First-principles data

1. MgTaCu2 (No. 123): MACE-MPA-0 (machine-learned potential) (remark: without LO-TO splitting) top zone-centre optical mode 232 1/cm
2. NiAsTe (P3m1): r2SCAN+SOC theoretical band gap 0.0 eV